Q: What does DFT-r2SCAN give for AuRhSe₄ (gold rhodium selenide) (P2/m)?
A: The reflectance at 450 nm is 48 %, the reflectance at 550 nm is 49 %, the reflectance at 633 nm is 49 % and the reflectance at 650 nm is 50 %.

Task: estimate the DFT-r2SCAN result for intermetallic TiHg₂Cd (P4/mmm).
Answer: saturation magnetization 0.22 T and spin polarisation P(E_F) -15 %

Task: estimate the DFT-r2SCAN result for MnFeRh6 (P4/mmm).
Answer: occupation n_3d per Mn atom 5.5, DOS-weighted average of E − E_F over occupied Mn 3d states -2.93 eV, occupation n_3d per Fe atom 6.4, DOS-weighted average of E − E_F over occupied Fe 3d states -3.60 eV, occupation n_4d per Rh atom 8.3 and DOS-weighted average of E − E_F over occupied Rh 4d states -2.86 eV

Task: estimate the DFT-r2SCAN result for intermetallic ScZr₅In₂ (Pbam).
Answer: occupation n_3d per Sc atom 1.8, DOS-weighted average of E − E_F over occupied Sc 3d states -1.25 eV, occupation n_4d per Zr atom 3.1, DOS-weighted average of E − E_F over occupied Zr 4d states -1.36 eV, occupation n_5s per In atom 1.1 and DOS-weighted average of E − E_F over occupied In 5s states -6.24 eV